With PBEsol, we obtain for Mg2SnSiN4 (space group I-4) (-2% uniaxial strain along [001]) a mean transverse strain ε$_{trans}$ of 0.808 %.
Calculations on C$_4$Si (space group R3m) (under uniaxial strain of -2.4% in the [0001] direction) with r2SCAN yield a mean transverse strain ε$_{trans}$ of 0.264 %.
With r2SCAN, we obtain for La$_4$Se$_3$Sn (space group I4/mmm) (under uniaxial strain of -0.75% in the [110] direction) a mean transverse strain ε$_{trans}$ of 0.245 %.
Calculations on Al$_2$Mo$_4$Nb$_3$ (space group P$\bar{3}$m1) (under uniaxial strain of -1.5% in the [1$\bar{1}$00] direction) with r2SCAN yield a mean transverse strain ε$_{trans}$ of 0.527 %.
Calculations on AlTiZn (space group P6$_3$/mmc) (under uniaxial strain of -2% in the [1$\bar{1}$00] direction) with r2SCAN yield a mean transverse strain ε$_{trans}$ of 0.483 %.
With r2SCAN+D3(BJ), we obtain for TiMo2S2Se4 (space group P3m1) (-3% uniaxial strain along [1-100]) a mean transverse strain ε$_{trans}$ of 0.627 %.
With r2SCAN, we obtain for AlGa$_2$In$_4$P$_7$ (space group R3m) (under uniaxial strain of +1% in the [1$\bar{1}$00] direction) a mean transverse strain ε$_{trans}$ of -0.248 %.
With HSE06, we obtain for Al5P4Sb (space group R3m) (+0.75% uniaxial strain along [0001]) a mean transverse strain ε$_{trans}$ of -0.148 %.
With HSE06, we obtain for SiSn (space group P-3m1) (-2% uniaxial strain along [11-20]) a mean transverse strain ε$_{trans}$ of 0.409 %.
Calculations on V5Ge3 (space group P63/mcm) (+2% uniaxial strain along [1-100]) with r2SCAN (remark: doubtful) yield a mean transverse strain ε$_{trans}$ of -0.459 %.
With HSE06, we obtain for Al$_4$CdSb$_4$Se (space group R3m) (under uniaxial strain of +2.4% in the [11$\bar{2}$0] direction) a mean transverse strain ε$_{trans}$ of -0.624 %.
With r2SCAN, we obtain for In$_4$PSb$_3$ (space group R3m) (under uniaxial strain of -1.5% in the [0001] direction) a mean transverse strain ε$_{trans}$ of 0.364 %.
With r2SCAN, we obtain for IrTa$_2$ (space group I4/mmm) (under uniaxial strain of -1% in the [001] direction) a mean transverse strain ε$_{trans}$ of 0.417 %.
Calculations on MoS$_4$Ta (space group P$\bar{6}$m2) (under uniaxial strain of -1.5% in the [0001] direction) with r2SCAN+rVV10 yield a mean transverse strain ε$_{trans}$ of 0.039 %.
With r2SCAN+rVV10, we obtain for 2H graphite (carbon) (under uniaxial strain of +1.5% in the [1$\bar{1}$00] direction) a mean transverse strain ε$_{trans}$ of -0.042 %.
Calculations on BaMgZn$_2$ (space group R3m) (under uniaxial strain of +2% in the [0001] direction) with r2SCAN yield a mean transverse strain ε$_{trans}$ of -0.278 %.
With PBEsol, we obtain for CuFeGa$_2$ (space group P4/mmm) (under uniaxial strain of +2.4% in the [001] direction) a mean transverse strain ε$_{trans}$ of -0.921 %.
With PBEsol, we obtain for CuNpOP (space group P4/nmm) (under uniaxial strain of +0.8% in the [001] direction) a mean transverse strain ε$_{trans}$ of -0.241 %.
Calculations on Sn2S3Te (space group P3m1) (-1.5% uniaxial strain along [1-100]) with rev-vdW-DF2 yield a mean transverse strain ε$_{trans}$ of 0.510 %.
Calculations on CoGa$_5$Lu (space group P4/mmm) (under uniaxial strain of +0.8% in the [110] direction) with r2SCAN yield a mean transverse strain ε$_{trans}$ of -0.209 %.
With r2SCAN, we obtain for Cu$_2$GaTe$_4$Zn (space group I$\bar{4}$) (under uniaxial strain of +1% in the [100] direction) a mean transverse strain ε$_{trans}$ of -0.304 %.
Calculations on Ge$_3$Mo$_5$ (space group I4/mcm) (under uniaxial strain of -1.5% in the [001] direction) with r2SCAN yield a mean transverse strain ε$_{trans}$ of 0.380 %.
With r2SCAN+D3(BJ), we obtain for HfS$_3$Se$_3$Zr$_2$ (space group R3) (under uniaxial strain of -1.5% in the [11$\bar{2}$0] direction) a mean transverse strain ε$_{trans}$ of 0.293 %.
Calculations on RhPt8 (space group I4/mmm) (+0.75% uniaxial strain along [001]) with r2SCAN yield a mean transverse strain ε$_{trans}$ of -0.301 %.